Computed values

bare (110) face of tungsten, reaction MoO2(acac)2 → C10H13MoO6* + H* (by C-H scission; MoO2(acac)2 = bis(acetylacetonato)dioxomolybdenum) at a full inhibitor layer of (dimethylamino)trimethylsilane (bound by SiMe3(NMe2) → SiC5H14N* + ½ H2; 2.0 per nm²), less one molecule per cell,, 1.48 nm² cell by r2SCAN+rVV10 -> reacting C···H separation at the transition state 1.45 Å, reacting H···W separation at the transition state 1.82 Å, reacting C···W separation at the transition state 2.34 Å
TiN (100), bare, reaction [C4H9S]* + CCTBA → [C4H9S]Co2(CO)5(C6H10)* + CO (CCTBA = dicobalt hexacarbonyl tert-butylacetylene) at a full inhibitor layer of butanethiol (bound by BuSH → C4H9S* + ½ H2; 5.6 per nm²), less one molecule per cell,, 1.78 nm² cell by optB88-vdW//r2SCAN+rVV10 (remark: not checked against measurements; a structure isn't fully relaxed; from a constrained structure, not a true saddle; its electronic state is in doubt; the reference layer relaxed to a lower form) -> barrier height measured from the adsorbed state 4.51 eV
amorphous HfO2 film surface with an areal OH density of 6.7/nm², GaCl3 adsorbed on a full inhibitor layer of (dimethylamino)trimethylsilane (bound by SiMe3(NMe2) + H* → SiC3H9* + C2H7N; 2.5 per nm²), less one molecule per cell,, 1.19 nm² cell by optB88-vdW//r2SCAN+rVV10 (remark: not checked against measurements; one patch of a glass that a learned potential made) -> energy of molecular adsorption, with negative values meaning bound -1.87 eV
(0001) face of ruthenium with atomic oxygen adsorbed in one of every four hcp hollows (2×2 periodicity), reaction MoCl5 → MoCl4* + Cl*, 1.01 nm² cell by r2SCAN+rVV10 -> lower bound on ν_imag of the transition state 78 1/cm, zero-point energy correction to the transition-state energy relative to the separated reactants 0.02 eV